DFT results

| compound | space group | theory | hole effective mass (harmonic mean over directions) [m0] |
|---|---|---|---|
| Ca3SbBr3 | Pm-3m | r²SCAN+D3(BJ) | 0.362 |
| Ga4TeSe2S | Cm | r²SCAN+rVV10 | 0.377 |